First-principles data

r2SCAN molecular dynamics predicts that one impact of a neutral 50 eV Ar atom on β-Si3N4(0001) surface with 6.0 OH/nm² and 6.0 NH/nm² (θ_i = 0°, aimed at a spot 0.1 Å from the highest-lying Si atom, trajectory line 0.96 Å from O lying 1.2 Å above the top and 1.84 Å from H lying 1.1 Å above the top, T = 0 K, depth counted down from the host's highest atom, negative above it) (remark: one trajectory, not a mean) has a distance from the projectile to its nearest atom (at 39.1 fs) of 1.98 Å, a distance from the projectile to its nearest atom (at 73.5 fs) of 2.85 Å, a distance from the projectile to its nearest atom (at 89.3 fs) of 2.48 Å, a distance from the projectile to its nearest atom (at 104.4 fs) of 3.08 Å and a distance from the projectile to its nearest atom (at 134.1 fs) of 2.97 Å.
r2SCAN molecular dynamics gives one impact of a neutral 50 eV Xe atom on Cl-Si(100)(2×1) with one Si-Cl bond on each dimer atom (incident along the surface normal, aim point 0.1 Å from the topmost Si, trajectory 0.75 Å from Cl (1.9 Å above the top) and 0.10 Å from a top Si, T = 0 K, depth measured down from the topmost host atom (negative above)) (remark: one trajectory, not a mean) a distance from the projectile to its nearest atom (at 55.3 fs) of 2.80 Å, a distance from the projectile to its nearest atom (at 182.7 fs) of 2.73 Å, a distance from the projectile to its nearest atom (at 365.7 fs) of 2.93 Å, a distance from the projectile to its nearest atom (at 560.7 fs) of 2.96 Å and a distance from the projectile to its nearest atom (at 812.7 fs) of 4.27 Å.
r2SCAN molecular dynamics gives one impact of a neutral 50 eV Ar atom on initially bare TiN(100), after adding 8.4 Cl per nm² (along the surface normal, aimed 0.1 Å off the outermost atom (Cl), line of flight 0.10 Å from Cl located 2.2 Å above the top and 0.10 Å from Ti at the top, substrate at 0 K, depths positive below the host's highest atom, negative above) (remark: one trajectory, not a mean) a distance from the projectile to its nearest atom (at 0.8 fs) of 3.67 Å, a distance from the projectile to its nearest atom (at 5 fs) of 3.02 Å, a distance from the projectile to its nearest atom (at 9.2 fs) of 2.38 Å, a distance from the projectile to its nearest atom (at 13.5 fs) of 1.76 Å, a distance from the projectile to its nearest atom (at 18.7 fs) of 1.33 Å and a distance from the projectile to its nearest atom (at 20 fs) of 1.35 Å.
r2SCAN molecular dynamics gives one impact of a neutral 25 eV H atom on a-SiO2 with surface Si–CH3 groups (4.1 nm⁻²) (perpendicular incidence, path missing H (1.2 Å above the top) by 0.98 Å and H (1.4 Å above the top) by 1.54 Å, slab temperature 0 K, depth origin at the host's highest atom, increasing downward) (remark: one trajectory, not a mean; a learned potential made the glass) a distance from the projectile to its nearest atom (at 0.1 fs) of 2.85 Å, a distance from the projectile to its nearest atom (at 1 fs) of 2.27 Å, a distance from the projectile to its nearest atom (at 2 fs) of 1.72 Å, a distance from the projectile to its nearest atom (at 2.9 fs) of 1.26 Å, a distance from the projectile to its nearest atom (at 3.8 fs) of 1.00 Å and a distance from the projectile to its nearest atom (at 4.7 fs) of 1.10 Å.
r2SCAN molecular dynamics predicts that one impact of a neutral 50 eV Ar atom on clean (100) surface of MgO (along the surface normal, aimed 0.1 Å off the outermost atom (O), line of flight 0.09 Å from O at the top and 0.10 Å from Mg 2.1 Å down from the top, substrate at 0 K, depths positive below the host's highest atom, negative above) (remark: one trajectory, not a mean) has a distance from the projectile to its nearest atom (at 50.7 fs) of 2.18 Å, a distance from the projectile to its nearest atom (at 110.6 fs) of 2.46 Å, a distance from the projectile to its nearest atom (at 141.2 fs) of 2.85 Å, a distance from the projectile to its nearest atom (at 168.6 fs) of 3.49 Å and a distance from the projectile to its nearest atom (at 196.1 fs) of 4.12 Å.
r2SCAN molecular dynamics predicts that one impact of a neutral 15 eV Ar atom on surface-chlorinated monoclinic HfO2(-111), Cl coverage 2.3 terminal + 6.9 bridging per nm² (normally incident, offset 0.1 Å from the centre of the widest interatomic gap at the top, straight-line path 0.14 Å from the O 0.6 Å below the top and 1.89 Å from the Hf 0.1 Å below the top, T_s = 0 K, depth positive into the host from its highest atom, negative above) (remark: one trajectory, not a mean) has a distance from the projectile to its nearest atom (at 1.3 fs) of 3.71 Å, a distance from the projectile to its nearest atom (at 8.9 fs) of 3.27 Å, a distance from the projectile to its nearest atom (at 16.6 fs) of 2.91 Å, a distance from the projectile to its nearest atom (at 24.3 fs) of 2.62 Å, a distance from the projectile to its nearest atom (at 32.3 fs) of 2.41 Å and a distance from the projectile to its nearest atom (at 43.1 fs) of 2.25 Å.